First-principles data

compound  symmetry  case  functional  remark  result  observed
Ga2AlAs2Sb  I-4m2  -  PBE  -  compression modulus 56 GPa  -
BiSbSe2Te  -  neutral Bi-on-Sb antisite in a sheet, 20-atom cell  PBE0@PBE  -  theoretical widest DOS gap near the Fermi level EF 2.044 eV; theoretical gap between the highest occupied and lowest unoccupied levels 2.044 eV  -
rock salt RbH  -  -  PBEsol  -  unit-cell edge length a 5.927 angstrom; mass per unit volume 2.759 g/cm3; avg. NN distance rNN 2.964 angstrom; mean interatomic distance between rubidium and its 6 nearest neighbouring atoms 2.964 angstrom  a = 6.04 Å (NaCl type (B1)), density = 2.6 g/cm³ (cubic, 298 K)
IrRhO4  Cmmm  -  PBE  doubtful  avg. NN distance rNN 1.972 angstrom  -
ordered CdSe0.2Te0.8  R3m  antimony incorporated on the tellurium sublattice (site 1 of 4), 8.33% Sb doping  PBEsol  -  unit-cell edge length a 4.536 angstrom; unit-cell parameter c 55.54 angstrom; ⟨d⟩ from the doped site to its 4 NNs 2.741 angstrom; relative change in volume per atom -0.287 %  -
ordered In0.5Ga0.5S  R3m  2D form, 1L  PBE+D3  doubtful  CBM depth below vacuum 4.51 eV  -
TaMoN2  P3m1  tungsten incorporated on the molybdenum sublattice (site 2 of 2), 1 of 8 replaced  PBEsol  -  density of states within about 0.4 eV of the Fermi energy 0.313 states/eV per atom  -
W2Mo  P-3m1  (10-10) slab, 3.8-Å-thick slab  PBE  -  density of states within about 0.2 eV of the Fermi energy 0.990 states/eV per atom  -